Computed values

## surface step AlH$_2$(N(CH$_3$)$_3$)* → AlH(N(CH$_3$)$_3$)* + H* on the Mo(110) surface
r²SCAN+rVV10//rev-vdW-DF2 results
remark: this method puts whole depositions too far uphill
reaction energy with each species adsorbed separately: -0.22 eV

## clean W(110), reaction MoOCl4 → MoOCl3* + Cl* at a full inhibitor layer of aniline (bound by aniline → C6H6N* + ½ H2; 2.0 per nm²), lateral cell area 1.48 nm², under 10 Pa of gas
transition-state theory on rev-vdW-DF2//r²SCAN+rVV10 results
remark: not checked against measurements; the product can fall back, so it assumes a further step that takes 1 s; with estimated vibrations
log10(net TOF / s⁻¹) at 250 °C, without competing reactions: -2.7
log10(net TOF / s⁻¹) at 400 °C, without competing reactions: -2.1
log10(net TOF / s⁻¹) at 550 °C, without competing reactions: -1.7